Calculated properties

| formula | case | theory | remark | equilibrium charge state with EF = E_VBM of Al₀.₂₅Ga₀.₇₅N [e] | stable charge state for the Fermi level at the Al₀.₂₅Ga₀.₇₅N conduction band minimum [e] |
|---|---|---|---|---|---|
| N substituting for O near the SiO₂/Al₀.₂₅Ga₀.₇₅N interfaces on both polar faces | interface 2, Al₀.₂₅Ga₀.₇₅N (0001̄) (N face)/amorphous SiO₂, d = 1.2 Å into the SiO₂, site bonded to 2 Si atoms | HISS | one site in one model; shallow levels aren't counted; includes a wider rearrangement of the stack | 2 | -1 |